| Crystal | Symmetry | System | Functional | Remark | Result |
|---|---|---|---|---|---|
| Mg2RhGa | P63/mmc | - | HSE12 | - | near-Fermi-level density of states (DOS, window half-width ≈ 0.4 eV) 0.428 states/eV per atom |
| Sn5Te6 | C2/m | P substituting for Te (site 1 of 3), 1 in 18 | r2SCAN+rVV10 | - | near-Fermi-level density of states (DOS, window half-width ≈ 0.4 eV) 0.490 states/eV per atom |
| Zr₂GaN | P6₃/mmc | Hf on the Zr site, 1 in every 16 substituted | r2SCAN+SOC | - | near-Fermi-level density of states (DOS, window half-width ≈ 0.4 eV) 0.344 states/eV per atom |
| Co₃NiSi₄ | P4/mmm | Fe on the Co site (site 3 of 3), 16.7% Fe-doped | LAK | - | near-Fermi-level density of states (DOS, window half-width ≈ 0.4 eV) 0.320 states/eV per atom; DOS spin polarization near EF -34.42 %; total spin magnetic moment of the cell 5.418 μ_B; highest spin moment of any atom 1.523 μ_B |
| TaWS₃Se | P1 | In on the Ta site (next to 6 S), 1 in every 4 substituted | rVV10 | - | near-Fermi-level density of states (DOS, window half-width ≈ 0.4 eV) 0.482 states/eV per atom |
| Sc₆Sb₂As₃Te | C2/m | neutral native Sc interstitial, 36 atoms/cell | r2SCAN+SOC | - | near-Fermi-level density of states (DOS, window half-width ≈ 0.4 eV) 0.411 states/eV per atom |
| HfAgZn₁₄ | Amm2 | - | HSE12 | - | near-Fermi-level density of states (DOS, window half-width ≈ 0.4 eV) 0.231 states/eV per atom |
| Lu₅Si₃ | P6₃/mcm | neutral Lu vacancy (8-fold site), 32 atoms/cell | r²SCAN | - | near-Fermi-level density of states (DOS, window half-width ≈ 0.4 eV) 0.426 states/eV per atom |
| Hf₂Mn₃Ga | P6₃/mmc | Al on the Ga site, 1 in every 6 substituted | mBEEF | - | near-Fermi-level density of states (DOS, window half-width ≈ 0.4 eV) 0.847 states/eV per atom |
| BaFe₂Al₉ | P6/mmm | neutral Al vacancy (10-fold site), 24 atoms/cell | revTPSS | - | near-Fermi-level density of states (DOS, window half-width ≈ 0.4 eV) 0.545 states/eV per atom |
| Ru₃CuAl₄ | P4/mmm | Zn on the Al site, 25% Zn-doped | GGA-PBEsol | - | near-Fermi-level density of states (DOS, window half-width ≈ 0.4 eV) 0.591 states/eV per atom |
| Ir2RhCoAl4 | R-3m | Ge substituting for Al (next to 6 Al, 3 Co, 4 Ir and 1 Rh), 1 in 16 | GGA-PBEsol | - | near-Fermi-level density of states (DOS, window half-width ≈ 0.4 eV) 0.427 states/eV per atom; DOS spin polarization near EF 8.76 %; highest spin moment of any atom 0.220 μ_B |
| Sr₂RuPt₃Ge₄ | P4̄m2 | - | r2SCAN+D3(BJ) | - | near-Fermi-level density of states (DOS, window half-width ≈ 0.4 eV) 0.395 states/eV per atom |
| AgCu₄Bi | F4̄3m | Mg on the Ag site, 1 in every 4 substituted | HSE03 | doubtful | near-Fermi-level density of states (DOS, window half-width ≈ 0.4 eV) 0.227 states/eV per atom |
| BaPtMnGa | Cm | - | GGA-PBEsol | - | near-Fermi-level density of states (DOS, window half-width ≈ 0.4 eV) 0.684 states/eV per atom; DOS spin polarization near EF -29.27 %; highest spin moment of any atom 3.347 μ_B |
| V₅W₁₁ | P4/mmm | neutral vanadium vacancy (site 1 of 3), 32 atoms/cell | GGA-PBEsol | - | near-Fermi-level density of states (DOS, window half-width ≈ 0.4 eV) 0.619 states/eV per atom |
| Ta₃Mo₈ | C2/m | Hf on the Ta site (site 2 of 2), 1 in every 9 substituted | r2SCAN+rVV10 | - | near-Fermi-level density of states (DOS, window half-width ≈ 0.4 eV) 0.476 states/eV per atom |
| ordered Ba₀.₅Sr₀.₅Zn | R3m | neutral Zn vacancy (site 2 of 2), 28 atoms/cell | r²SCAN | - | near-Fermi-level density of states (DOS, window half-width ≈ 0.4 eV) 0.930 states/eV per atom |
| Bi₃Se₄ | R3̄m | - | LDA | - | near-Fermi-level density of states (DOS, window half-width ≈ 0.4 eV) 0.378 states/eV per atom |
| V3Sn | P4/mmm | neutral V vacancy (site 1 of 2), 32-atom cell | HISS | - | near-Fermi-level density of states (DOS, window half-width ≈ 0.4 eV) 0.538 states/eV per atom |
| Al4Zr2C5 | R-3m | La substituting for Zr, 1 in 8 | r²SCAN | - | near-Fermi-level density of states (DOS, window half-width ≈ 0.4 eV) 0.185 states/eV per atom |
| FrCrN₂ | Fd3̄m | Mo on the Cr site, 1 in every 8 substituted | GGA-PBEsol | - | near-Fermi-level density of states (DOS, window half-width ≈ 0.4 eV) 0.418 states/eV per atom |
| Ag3GaBi3S8 | R-3m | neutral Ga interstitial, 30-atom cell | r2SCAN+D3(BJ)-ATM | - | near-Fermi-level density of states (DOS, window half-width ≈ 0.4 eV) 0.087 states/eV per atom |
| Y3PdCu2 | P4/mmm | neutral Y vacancy (next to 4 Cu and 4 Pd), 24-atom cell | r²SCAN | - | near-Fermi-level density of states (DOS, window half-width ≈ 0.4 eV) 0.680 states/eV per atom |
| V₅Pd | C2/m | Cu on the Pd site, 1 in every 4 substituted | r²SCAN | - | near-Fermi-level density of states (DOS, window half-width ≈ 0.4 eV) 1.020 states/eV per atom |
| Zr₅Ga₂Sb | Fmmm | Sn on the Sb site, 1 in every 4 substituted | r2SCAN+SOC | - | near-Fermi-level density of states (DOS, window half-width ≈ 0.4 eV) 1.071 states/eV per atom |
| RhIn2 | I4/mcm | neutral B interstitial, 24-atom cell | HISS | - | near-Fermi-level density of states (DOS, window half-width ≈ 0.4 eV) 0.346 states/eV per atom |
| Hf2TaSe6 | - | neutral Ta-on-Hf antisite in a sheet, 36-atom cell | r²SCAN | - | near-Fermi-level density of states (DOS, window half-width ≈ 0.4 eV) 0.327 states/eV per atom |
| Ca₂Pd₃Bi | R3̄m | Sr on the Ca site, 12.5% Sr-doped | r2SCAN+SOC | - | near-Fermi-level density of states (DOS, window half-width ≈ 0.4 eV) 0.443 states/eV per atom |
| FePt₂Ni | P4/mmm | Co on the Fe site, 1 in every 8 substituted | r²SCAN | - | near-Fermi-level density of states (DOS, window half-width ≈ 0.4 eV) 0.633 states/eV per atom; DOS spin polarization near EF -55.58 %; total spin magnetic moment of the cell 39.63 μ_B; highest spin moment of any atom 3.496 μ_B |
| ZrTi₂Co₆P₆ | Fmmm | - | GGA-PBEsol | doubtful: it relaxed to a cell whose proportions differ from the given one's by over 8% | near-Fermi-level density of states (DOS, window half-width ≈ 0.4 eV) 0.657 states/eV per atom; DOS spin polarization near EF 5.74 %; highest spin moment of any atom 0.426 μ_B; E_mix (ref. ZrCo₂P₂ and TiCo₂P₂, both I4/mmm) 4.216 meV per atom |
| VSnS₂Se₂ | P3̄m1 | Bi on the Sn site, 1 in every 4 substituted | PBEsol+SOC | - | near-Fermi-level density of states (DOS, window half-width ≈ 0.4 eV) 0.473 states/eV per atom; total spin magnetic moment of the cell 3.925 μ_B; highest spin moment of any atom 1.138 μ_B; highest atom-resolved orbital moment mL in absolute value 0.009 μ_B |